{"compound": "a-InGaZnO₄ (low density, 5.24 g/cc)", "system": "O atom (bonded to 1 In, 1 Ga and 1 Zn; 2.93 Å from the defect) at an O vacancy holding two H (charge +2; as one H on metal and a hydroxyl; the missing O was bonded to 1 In, 1 Ga and 1 Zn; nearest metals Ga at 1.6 Å, Zn at 2.0 Å, Zn at 3.0 Å, In at 3.0 Å and In at 3.6 Å)", "method": "r²SCAN", "remark": "not checked against measurements; a learned potential made the glass; without the cell's charged background, about 0.2 eV higher per unit of positive charge; with the core hole its sign may differ", "initial-state O 1s binding-energy shift (relative to its element's mean in the defect-free film) [eV]": 0.00, "initial-state O 1s binding-energy shift (relative to the same atom without the defect) [eV]": 0.16}